Computed values

| Compound | Case | Theory | Remark | Molecular adsorption energy (negative if bound) [eV] |
|---|---|---|---|---|
| clean (111) surface of copper | bis(dimethylamino)dimethylsilane adsorbed, in-plane cell area 0.88 nm² | rev-vdW-DF2//r²SCAN+rVV10 | this method missed its lab check on desorption | -0.77 |
| methylated amorphous SiO2 (a model of SiOCH), with 2.8 Si-CH3 and 1.4 OH per nm² | Si2Cl6 adsorbed, 1.45 nm² cell | r²SCAN+rVV10 | not checked against measurements; one patch of a glass that a learned potential made; the slab may have a lower form | -0.54 |
| amorphous Si3N4 film surface with NH2 and NH site densities of 4.3 and 4.3 nm⁻², respectively | dichlorobis(cyclopentadienyl)hafnium adsorbed on a full inhibitor layer of acetic acid (bound by AcOH + NH2* → C2H3O2* + NH3; 4.3 per nm²), in-plane cell area 1.16 nm² | HSE06-D3(BJ)//r²SCAN+rVV10 | not checked against measurements; one patch of a glass that a learned potential made; the slab has a lower form | -0.96 |
| TiN(111) surface with a full O monolayer at bulk-continuation N sites, one in three O present as O-H | TiCl4 adsorbed, in-plane cell area 0.93 nm² | rev-vdW-DF2//r²SCAN+rVV10 | not checked against measurements | -0.73 |
| clean (0001) surface of ruthenium | tricarbonyl(trimethylenemethane)ruthenium adsorbed on a full inhibitor layer of N,N-dimethylaniline (bound by PhNMe2 → C8H10N* + ½ H2; 1.9 per nm²), in-plane cell area 1.57 nm² | r²SCAN+rVV10 | not checked against measurements | -0.61 |
| amorphous HfO2 with 6.7×10¹⁴ OH/cm² | methoxo(methyl)bis(methylcyclopentadienyl)hafnium adsorbed on a full inhibitor layer of acetylacetone (enol) (bound by Hacac + OH* → C5H7O2* + H2O; 3.3 per nm²), less one molecule per cell,, in-plane cell area 1.19 nm² | ωB97M-V//r²SCAN+rVV10 | not checked against measurements; one patch of a glass that a learned potential made | -0.98 |
| clean (110) surface of tungsten | (cyclopentadienyl)tris(dimethylamido)hafnium adsorbed on a full inhibitor layer of 1,3-dimethylimidazol-2-ylidene (bound by IMe → C5H7N2* + ½ H2; 3.4 per nm²), in-plane cell area 1.48 nm² | rev-vdW-DF2//r²SCAN+rVV10 | not checked against measurements | -0.71 |
| bare Mo(110) | TaCl5 adsorbed on a full inhibitor layer of (dimethylamino)trimethylsilane (bound by SiMe3(NMe2) → SiC5H14N* + ½ H2; 2.0 per nm²), 1.54 nm² cell | optB88-vdW//r²SCAN+rVV10 | not checked against measurements | -1.00 |
| amorphous Al2O3 with 7.2×10¹⁴ OH/cm² | MoO2Cl2 adsorbed on a full inhibitor layer of hexamethyldisilazane (bound by SiMe3(NHSiMe3) + H* → SiC3H9* + SiC3H11N; 2.7 per nm²), less one molecule per cell,, in-plane cell area 1.11 nm² | rev-vdW-DF2//r²SCAN+rVV10 | not checked against measurements; one patch of a glass that a learned potential made; the slab has a lower form | -0.96 |